According to PET-OMat-S (machine-learned potential), tetragonal SnCu2SiP4 (I-4, No. 82) has a ΔE_f of -0.08 eV/atom.

At the MACE-MPA-0+D3(BJ) (machine-learned potential) level, monoclinic Ga4In2Te3S3 (Cm, No. 8) shows a ΔE_f of -0.43 eV/atom.

According to DFT (PBEsol), rhombohedral ZnHg2Mg2Te5 (R3m, No. 160) has a ΔE_f of -0.44 eV/atom.

According to MACE-MPA-0 (machine-learned potential), tetragonal Gd2SbO2 (I4/mmm, No. 139) has a ΔE_f of -2.77 eV/atom.

At the PET-OMat-S (machine-learned potential) level, monoclinic Ni6Pt2Fe6PdCo (Cm, No. 8) shows a ΔE_f of -0.07 eV/atom.

At the MACE-MPA-0 (machine-learned potential) level, rhombohedral CuNa4P2 (R-3m, No. 166) shows a ΔE_f of -0.31 eV/atom.

According to r2SCAN meta-GGA, monoclinic CuAg4Co3 (P2/m, No. 10) (remark: doubtful: it includes the strain energy of another functional's geometry) has a ΔE_f of 0.38 eV/atom.

At the PET-OMat-S (machine-learned potential) level, Pt2BiSbAs2 (P21) shows a ΔE_f of -0.38 eV/atom.